Calculated properties

When MnAlGe (P4/nmm) is measured, the ordered moment is 1.7 μB (Cu2Sb type, for Mn, M(I) site). Within HISS, Cu2Sb-type MnAlGe (P4/nmm) is found to have an electronic density of states near the Fermi level (within about 0.4 eV) of 0.257 states/eV per atom, a spin polarisation in the vicinity of the Fermi level of -6.32 % and a maximum site-projected spin moment of 4.030 Bohr magnetons.